Simulation summary

| Formula | System | Theory | Remark | Result |
|---|---|---|---|---|
| reaction Ru(C6H6)(chd)(g) + 31/3 O3(g) → Ru(s) + 12 CO2(g) + 7 H2O(g) | chd: 1,3-cyclohexadiene | r2SCAN+rVV10//rev-vdW-DF2 | this method missed its lab check, putting depositions too far uphill | ΔE_elec of reaction -83.18 eV; free energy of reaction, ΔG_r, at 200 °C and a partial pressure of 1 bar for each gas -87.90 eV; free energy of reaction, ΔG_r, at 300 °C and a partial pressure of 1 bar for each gas -88.98 eV; free energy of reaction, ΔG_r, at 400 °C and a partial pressure of 1 bar for each gas -90.05 eV |
| single hydrogen atom at an oxygen vacancy site in amorphous Al-Sn-Zn oxide, cation ratio Al:Sn:Zn = 1:2:4 | site average, E_F at the conduction-band edge, referenced to ½O2 and ½H2 | HISS | a learned potential made the glass; not checked against measurements; some of its traps are shallow in r2SCAN, and may ionise in a larger cell; at some sites another trap is over 1 eV lower | formation energy in charge state -1 3.80 eV |
| HfF4(100) with one added HfF4 unit | reaction HfI2* + F* + SiI4(g) → HfI3* + SiFI3(g) at the added Hf atom (originally bonded to 6 F), 1.52 nm² cell | HSE06-D3(BJ)//r2SCAN+rVV10 | not checked against measurements | ligand uptake energy (negative = exothermic) -0.12 eV |
| P63mc 4H-SiC with 2.78% Be occupancy of the C sublattice (1.3×10²¹ cm⁻³) | r2SCAN cell dimensions of the dopant-free crystal, periodic neutral dopants, k site 4-fold coordinated by Si, local point group 3m, spin-orbit effects excluded | LAK on r2SCAN geometries | not checked against measurements; another form is close in energy, and other methods may prefer it; the valence band edge is ill-defined | calculated band-centre energy of the second-lowest minority-spin gap-state band, referenced to the VBM 1.35 eV; calculated E_bottom of the second-lowest minority-spin in-gap impurity band measured from the VBM 1.03 eV; calculated second-lowest minority-spin in-gap impurity band, top above E_VBM 2.02 eV; occupancy of the second-lowest minority-spin band of impurity states in the forbidden gap 5 %; Be-projected weight of the second-lowest minority-spin IB in the gap 26 %; 2nd-lowest minority-spin in-gap IB weight on Be's neighbors 36 % |